Calculated properties

Calculations on an O vacancy near the interface of orthorhombic Hf0.5Zr0.5O2(100) on amorphous SiO2 (5.0 Å into the amorphous SiO2 from interface 1, total charge 0, reaction: Si-Si + H2O → Si-OH + H-Si) with hybrid DFT (HSE06) (remark: one path at one site in one model; may include a change elsewhere in the stack; the start differs between HSE06 and r2SCAN; not checked against measurements) yield a relative energy of the initial state (zero: separated neutral site and H2O gas molecule) of -0.23 eV.

Calculations on the oxygen vacancy near the interface between nitrided SiO2 and the polar faces of 4H-SiC (0.4 Å into the amorphous SiO2 from interface 1, the Si face, (0001), of 4H-SiC against nitrided SiO2, total charge 0, reaction: Si-Si + H2O → Si-OH + H-Si) with r²SCAN+rVV10 (remark: one path at one site in one model; may include a change elsewhere in the stack; an end point may not be fully relaxed; not checked against measurements) yield a relative energy of the initial state (zero: separated neutral site and H2O gas molecule) of -0.42 eV, an ETS − E(site⁰) − E(H2O, gas) of 0.53 eV and a final-state energy on the reaction path, measured from the unreacted neutral site and isolated H2O of -1.38 eV.

Calculations on a regular Si-O bond near the interface of HfO2/SiO2 on Si(001) (1.7 Å into the amorphous SiO2 from interface 1, the upper (001) face of Si against SiO2, total charge 0, reaction: among the atoms of Si-O + H2O, a step that breaks Hf-O and O-H and forms O-H and Si-O) with r²SCAN+rVV10 (remark: one path at one site in one model; not checked against measurements) yield a relative energy of the initial state (zero: separated neutral site and H2O gas molecule) of -1.84 eV and a final-state energy on the reaction path, measured from the unreacted neutral site and isolated H2O of 0.54 eV.

Calculations on an O vacancy near the interface of SiO2 on Si(001) (model 2) (1.4 Å into the amorphous SiO2 from interface 1, total charge 0, reaction: Si-Si + H2O → Si-OH + H-Si) with r²SCAN+rVV10 (remark: one path at one site in one model; the reactants have a lower arrangement; not checked against measurements) yield a relative energy of the initial state (zero: separated neutral site and H2O gas molecule) of -0.34 eV.